Calculated properties

According to r²SCAN, an O atom (bonded to 4 In; 3.05 Å from the defect) at an O vacancy holding two H (charge 0; as two H on metals; the missing O was bonded to 4 In; nearest metals In at 2.0 Å, In at 2.2 Å, In at 2.3 Å, In at 2.6 Å and In at 3.7 Å) in amorphous-phase In2O3 (remark: not checked against measurements; a learned potential made the glass; with the core hole its sign may differ) has an initial-state O 1s binding-energy shift (relative to its element's mean in the defect-free film) of 0.30 eV and an initial-state O 1s binding-energy shift (relative to the same atom without the defect) of 0.10 eV.
According to r²SCAN+rVV10 with HSE06 band edges, an As interstitial in rhombohedral dibismuth tritelluride (space group R-3m) (remark: a lower state may be missing; spin-orbit coupling matters here, and is left out; this method missed its lab check) has a transition level above valence band (+3/-1) of 0.54 eV and a transition level below conduction band (+3/-1) of 0.30 eV.
At the r²SCAN ΔSCF level, a defect pair of the Ge vacancy and a H interstitial in rutile germanium(IV) oxide (space group P42/mnm) (charge -3, atom: O with 1 H at 0.99 Å and 2 Ge at 1.88 to 1.89 Å, 1.0 Å from the defect) (remark: such values missed their lab check) shows a core-level O 1s binding-energy shift (relative to the perfect crystal) of -0.09 eV, an initial-state part of the O 1s shift (relative to the perfect crystal) of -0.66 eV and a final-state (screening) part of the O 1s shift (relative to the perfect crystal) of 0.57 eV.
At the r²SCAN+rVV10 level, barium-doped tetragonal ZrO2 (space group P42/nmc) with Ba on 6.25% of its cation sites and compensating vacancies on 3.12% of its O sites (clamped to the polar phase's (001) plane at -2% biaxial strain, in its own lowest orientation, one quasi-random Zr30Ba2O62 cell) (remark: not checked against measurements; the tetragonal cell is distorted, and is tetragonal only on average) shows a mean optical permittivity of 4.99.
According to DD-r²SCAN, a vacancy of Al in α-Al2O3 (space group R-3c) (net spin 2 μB at charge +1 and 3 μB at charge 0, in a metastable form at charge +1) (remark: may be a broken-symmetry spin state; the spin is unsure; such values missed their lab check) has a vertical emission energy if radiative (electron capture at charge +1) of 6.59 eV, a vertical photoionization energy (electron release from charge 0) of 9.68 eV, a vertical emission energy if radiative (hole capture at charge 0) of 0.47 eV and a vertical photoionization energy (hole release from charge +1) of 3.56 eV.
At the ωB97M-V//ωB97X-D3(BJ) level, the reaction Ir(CO)2(NO)(g) + e⁻ → Ir(CO)2⁺(g) + NO(g) + 2e⁻ (remark: not checked against measurements; unsure, as CCSD(T) disagrees; a ground state's spin is unsure) shows a thermochemical threshold energy at 0 K of 10.17 eV.
According to r²SCAN-D4//PBE0-D3(BJ), the gas-phase reaction GaMe2(NEtMe) → GaMe(NEtMe) + Me (remark: not checked against measurements) has a bond dissociation enthalpy at 298 K of 294.7 kJ/mol.
At the RPBE//rev-vdW-DF2 level, CHCHC on the Si-terminated IrSi(011) surface (axes b < a < c) (remark: the same calculation in rev-vdW-DF2 missed its lab check) shows a formation energy (against CH4(g) and H2(g)) of 4.65 eV.